DFT results

Within r2SCAN on HSE06 geometries, the Al–vacancy complex (Al_Si–v_C) in beta-silicon carbide (3C polytype, charge 0, spin 1/2, about Cs symmetry, nucleus: Si with 4 C at 1.88 to 1.90 Å, 3.04 Å from the atom with the most spin) (remark: the isotropic part lacks core polarization) is found to have a ²⁹Si Fermi contact term of -17.6 MHz and a ²⁹Si dipolar hyperfine coupling T (A∥ = a_iso + 2T) of -1.74 MHz.